{"formula": "MgPtO3", "sg": "R3c", "xc": "DFT (r2SCAN)", "density [g/cm³]": 8.46, "energy above competing phases [meV/atom]": 21, "cohesive energy [eV/atom]": 4.76}